Computed values

Within HSE06-D3(BJ)//r2SCAN+rVV10 with a CCSD(T) cluster correction, the etch step (*O)3Si(OH) + HF(g) → (*O)2SiF(OH) + *OH (HF breaking the Si-O back bond, with a neighbouring group of the surface as the proton's relay) on α-quartz SiO2(10-10) with 7.6 vicinal silanols per nm² (1.31 nm² cell) (remark: r2SCAN+rVV10 missed its lab check on barriers) is found to have an energy barrier from the adsorbed reactants to the transition state of 2.35 eV, a transition-state energy minus the sum of the isolated reactant energies of 1.74 eV and a reverse barrier of 1.81 eV. One impact of a neutral 25 eV Ar atom on fluorinated monoclinic HfO2(-111), with 18.3 F per nm², after adding 6.1 HF per nm² (incident along the normal, on a line that passes 1.12 Å from H 2.2 Å below the top and 0.58 Å from O 2.9 Å below the top, slab at 0 K) was studied in r2SCAN molecular dynamics (remark: one trajectory, not a mean), where its maximum depth d_max of Ar below the topmost host atom (negative above it) equals 2.63 Å, its projectile–F distance of closest approach equals 2.09 Å, its projectile–H distance of closest approach equals 1.64 Å, its projectile–Hf distance of closest approach equals 2.01 Å and its projectile–O distance of closest approach equals 1.72 Å.